We ran HSE06 on the neutral N vacancy (site 2 of 5) in Ga2B3N5 (Cm) (30-atom cell, μi = μi(pure element)) and found that its formation energy E_f is 3.02 eV.